According to transition-state theory on ωB97M-V//r2SCAN+rVV10, the reaction O-H* + HfCpCl3 → O-HfCl3* + CpH (HfCpCl3 = trichloro(cyclopentadienyl)hafnium) at a full inhibitor layer of butanethiol (bound by BuSH + OH* → C4H9S* + H2O; 3.3 per nm²), less one molecule per cell, on amorphous HfO$_{2}$ surface with an OH density of 6.7 nm⁻² (1.19 nm² supercell, gas pressure 10 Pa) (remark: not checked against measurements; one patch of a glass that a learned potential made; with estimated vibrations) has a log10(k/s⁻¹) from the adsorbed state at 250 °C of -4.3.

At the r2SCAN+rVV10 level, the reaction Ru(EtCp)(NC4H4) → C11H12NRu* + H* (by C-H scission, on the surface's metal atoms; Ru(EtCp)(NC4H4) = (ethylcyclopentadienyl)(pyrrolyl)ruthenium) at a full inhibitor layer of butanethiol (bound by BuSH → C4H9S* + ½ H2; 5.6 per nm²) on clean TiN(100) (1.78 nm² of surface per supercell) (remark: not checked against measurements; a structure isn't fully relaxed; from a constrained structure, not a true saddle; the inhibitors move aside, over an unknown barrier; the reference layer relaxed to a lower form) shows a ΔE$_{TS}$ (vs. separated reactants) of 5.88 eV and a ΔE$_{TS}$, inhibited minus uninhibited surface, each at its best site of 6.41 eV.